Computed values

compound	symmetry	functional	mean atomic volume [Å3/atom]
Rb2TiBr4I2	C2/m, monoclinic	CAM-B3LYP	38.4